At the vdW-DF-cx level, tetragonal Nb₂Se (space group P4/nmm) shows a magnetization M of 0.0 μB per atom. At the r²SCAN level, the tetragonal Ir₆BeZnGa₄ (111) surface (space group P4mm) shows a γ_surf of 2.0 J m-2. According to r²SCAN, the (10-11) surface of NbNi (space group R-3m) has a γ_surf of 2.6 J m-2. According to r²SCAN, monoclinic CsAg₂VSe₃S (space group C2) has a density of 4.87 g/cm³, an energy relative to the most stable decomposition products of 41 meV per atom and a cohesive energy of the solid of 3.43 eV per atom. According to r²SCAN, the orthorhombic Sc₄Te₃Se (010) surface (space group Cmmm) has a γ_surf of 0.4 J m-2. According to r²SCAN+rVV10, rhombohedral La₄Ga₃Si₃ClF (space group R3m) has a modulus of elasticity in shear of 44 GPa and a Young's modulus E of 108 GPa. At the r²SCAN+rVV10 level, the cubic ZnIn₂S₄ (210) surface (against: water) (remark: edges about 0.9 eV deeper on a face of like energy) shows an ionisation potential from a semi-local functional of 6.50 eV and an electron affinity at the semilocal level of 4.58 eV. At the r²SCAN level, triclinic KGdI₄ (space group P-1) shows a computed band-gap energy of 2.1 eV. According to r²SCAN, tetragonal FePd₂ (space group I4/mmm) has a modulus of elasticity in shear of 62 GPa and a Young's modulus E of 168 GPa. According to r²SCAN, Ba2Sc2O5 (space group Ima2) has a modulus of elasticity in shear of 51 GPa and a Young's modulus E of 131 GPa. At the r²SCAN level, the (100) surface of B10O9N4 (space group Amm2) shows a γ_surf of 0.0 J m-2. According to r²SCAN, orthorhombic RbHfAsSe (space group Pmmn) has a modulus of elasticity in shear of 13 GPa and a Young's modulus E of 35 GPa.